Calculated properties

Task: estimate the r2SCAN result for TaCo3Zn2 (#65).
Answer: formation energy -0.12 eV per atom

Q: What does r2SCAN give for CaY2Ni (#123)?
A: The formation energy is -0.11 eV per atom.

Task: estimate the r2SCAN result for LaMn4Si2 (P42/mnm).
Answer: formation energy -0.44 eV per atom

Q: What does r2SCAN give for Sr5Al (#123)?
A: The formation energy is -0.05 eV per atom.

Task: estimate the r²SCAN+rVV10 result for C16H16ClN3O4 (#2).
Answer: formation energy -0.20 eV per atom

Q: What does r²SCAN+rVV10 give for Tl3MnSn2Te6 (#12)?
A: The formation energy is -0.33 eV per atom.

Q: What does r²SCAN+rVV10 give for Y5Te6 (C2/m)?
A: The formation energy is -1.66 eV per atom.

Task: estimate the r2SCAN result for Ce2Ni12P7 (#174).
Answer: formation energy -0.78 eV per atom

Q: What does r2SCAN give for Ca4MgGa (#15)?
A: The formation energy is -0.18 eV per atom.

Q: What does r2SCAN give for Dy2Zn17 (#194)?
A: The formation energy is -0.28 eV per atom.

Task: estimate the r²SCAN+rVV10 result for La3YP4 (Cmmm).
Answer: formation energy -1.81 eV per atom

Task: estimate the r2SCAN result for Rh4CuZnGa2 (#123).
Answer: formation energy -0.54 eV per atom

Task: estimate the r²SCAN+rVV10 result for La2C (Cmce).
Answer: formation energy -0.22 eV per atom

Task: estimate the r²SCAN+rVV10 result for K2PbI2F2 (#139).
Answer: formation energy -2.00 eV per atom

Q: What does r²SCAN+rVV10 give for TlCaZnBr5 (#15)?
A: The formation energy is -1.46 eV per atom.

Q: What does r2SCAN give for Sc6Pt5Ge (#10)?
A: The formation energy is -1.20 eV per atom.

Task: estimate the r²SCAN+U result for TlCrF3 (P4/mbm).
Answer: formation energy -2.42 eV per atom

Q: What does r2SCAN give for Eu3BiO7 (#2)?
A: The formation energy is -2.53 eV per atom.

Q: What does r2SCAN give for Th2Pd (#140)?
A: The formation energy is -0.51 eV per atom.

Q: What does r2SCAN give for Ru4PtGa5 (P4/mmm)?
A: The formation energy is -0.40 eV per atom.

Task: estimate the r²SCAN+rVV10 result for AgF2 (Immm).
Answer: formation energy -1.29 eV per atom
In the lab, AgF2 (Pbca) shows a formation enthalpy of -87.3 kcal/mol (298 K).

Task: estimate the r2SCAN result for Na2LiAlH6 (#225).
Answer: formation energy -0.30 eV per atom

Q: What does r²SCAN+U give for NiTi2O2(PO4)2 (#14)?
A: The formation energy is -2.71 eV per atom.

Task: estimate the r2SCAN result for CaNiSn (Pnma).
Answer: formation energy -0.50 eV per atom

Q: What does r2SCAN give for La3ON2 (#164)?
A: The formation energy is -2.11 eV per atom.

Q: What does r²SCAN+rVV10 give for Cs2LiHgBr5 (#36)?
A: The formation energy is -1.48 eV per atom.

Q: What does r2SCAN give for La4Y5 (#139)?
A: The formation energy is 0.04 eV per atom.

Q: What does r²SCAN+rVV10 give for K2Au2PuTe4 (#12)?
A: The formation energy is -0.88 eV per atom.

Task: estimate the r2SCAN result for Fe3NiSb12 (#148).
Answer: formation energy -0.01 eV per atom

Q: What does r²SCAN+rVV10 give for C6H17Cl3GeO2P2 (#2)?
A: The formation energy is -0.53 eV per atom.

Task: estimate the r²SCAN+rVV10 result for PbAl2Te4 (#125).
Answer: formation energy -0.51 eV per atom

Task: estimate the r²SCAN+rVV10 result for Ba2NiSbN (#123).
Answer: formation energy -0.80 eV per atom